Task: estimate the N12 result for HfTa3Mn2Au18 (I4mm) (remark: doubtful: it includes the strain energy of another functional's geometry).
Answer: energy of mixing from Hf2MnAu9 and Ta2MnAu9 in the P4/mmm structure -0.337 meV/atom